Calculated properties

When Ag2AuSn (Fm-3m) is calculated with DFT (PBEsol), the mean atomic volume is 18 Å3/atom.